We ran r2SCAN on Na3AmV2O8 (P21/c) and found that its E_form is -2.63 eV/atom.
When Ba2Fe3HP6O22 (No. 2) is calculated with r²SCAN+U, the E_form is -2.50 eV/atom.
We ran r2SCAN on Hf3Fe2Si3 (No. 63) and found that its E_form is -0.70 eV/atom.
When CaLa4Ir (No. 11) is calculated with r2SCAN, the E_form is -0.29 eV/atom.
When Cs3UF7 (No. 8) is calculated with r²SCAN+U, the E_form is -3.49 eV/atom.
We ran r2SCAN on Y3Rh (Pnma) and found that its E_form is -0.52 eV/atom.
We ran r2SCAN on YNi5P2 (No. 71) and found that its E_form is -0.75 eV/atom.
When Fe(CF3SO3)2·6H2O (No. 2) is calculated with r²SCAN+U+rVV10, the E_form is -1.34 eV/atom.
We ran r²SCAN+U+rVV10 on CsV2I8 (No. 2) and found that its E_form is -0.66 eV/atom.
When LiMnBr4 (No. 2) is calculated with r²SCAN+U+rVV10, the E_form is -1.17 eV/atom.
When Sr3FeN3 (No. 176) is calculated with r2SCAN, the E_form is -0.81 eV/atom.
When EuCuO2 (No. 166) is calculated with r²SCAN+U, the E_form is -2.24 eV/atom.